reaction Ru(tmm)(CO)3* → Ru(CO)3* + tmm* on Ru(0001) precovered with 7.5 H per nm², 1.59 nm² cell, tmm: trimethylenemethane; rev-vdW-DF2 (remark: this method missed its lab check on clean surfaces' barriers; DFT didn't follow the whole path; the clean surface's value is doubtful); difference in gas-referenced transition-state energy between the covered and clean surfaces (covered − clean): 0.28 eV
reaction N2H4* → 2 NH2* on Mo(110) precovered with 1.1 PhEt per nm², 1.75 nm² cell, PhEt: ethylbenzene; RPBE//rev-vdW-DF2 (remark: the clean surface's cell may differ in width); difference in gas-referenced transition-state energy between the covered and clean surfaces (covered − clean): 0.25 eV